orthorhombic La4RuIr(100) (space group Cmmm), 18.8 Å thick layer by LDA -> work function 2.88 eV
Al2VO5 (space group Cmcm), (001) surface, 14.3 Å film by r²SCAN+D3(BJ)-ATM (remark: doubtful) -> work function 5.72 eV
TiTaMoIr (space group F-43m), (110) surface, 4.4 Å film by PBEsol -> work function 4.46 eV
rhombohedral MgNi2Cu3(0001) (space group R-3m), 6.3 Å thick layer by LDA -> work function 4.31 eV
hexagonal Hf2CrB6(10-10) (space group P6/mmm), 9.2 Å thick layer by HSE06 (remark: doubtful) -> work function 4.32 eV
Fr2NbBr6 (space group Fm-3m), (110) surface, 11.4 Å film by PBEsol -> work function 4.25 eV
Mn3N2 (trimanganese dinitride), (101)-cut slab, slab thickness of about 11 Å by HSE03 (remark: not the ground state; doubtful: this k-mesh is coarse for a metal) -> work function 3.47 eV
rhombohedral Sc2Au4ZnGa(11-20) (space group R-3m), 6.9 Å thick layer by PBEsol -> work function 4.16 eV
rhombohedral RuNiCu2(11-20) (space group R3m), 5.1 Å thick layer by r²SCAN (remark: doubtful: the cells may be in different spin or electronic states, so their differences needn't come from the stated change) -> work function 4.38 eV
monoclinic NbPt4Pd2(100) (space group C2/m), 8.7 Å thick layer by HSE12 -> work function 4.91 eV
Ti4Ir3 (space group P-1), (001) surface, 11.7 Å film by PBEsol -> work function 4.14 eV
tetragonal Ta8Au(001) (space group I4/mmm), 3.4 Å thick layer by HSE06 -> work function 3.84 eV
orthorhombic RuIrO4(010) (space group Cmmm), 12.6 Å thick layer by PBEsol -> work function 5.87 eV
RhCo (space group I41/amd), (110) surface, 9.0 Å film by r²SCAN+rVV10 -> work function 4.54 eV
tetragonal Ti2NiAl(100) (space group I4/mmm), 4.1 Å thick layer by PBEsol -> work function 4.16 eV
BaYBi (space group I4/mmm), (100) surface, 9.8 Å film by r²SCAN -> work function 2.93 eV